First-principles data

hexagonal YMgAl (P-62m) (elements: Mg and Y) was studied in DFT (r2SCAN), where its lowest Mg–Y antisite pair formation energy equals 2.06 eV.